Compound & Symmetry & Theory & Result \\
\hline
rhombohedral At1 Cl2 Cs1 & R-3m, #166 & r²SCAN+rVV10 & m_h (∥ ab) 2.0 m₀; hole mass parallel to the c-axis 0.85 m₀ \\
orthorhombic ordered ZrSe1.5S0.5 & Pmn21, #31 & r²SCAN+rVV10 & a-axis hole effective mass 0.35 m₀; effective hole mass parallel to b 0.59 m₀; hole mass parallel to the c-axis 0.64 m₀ \\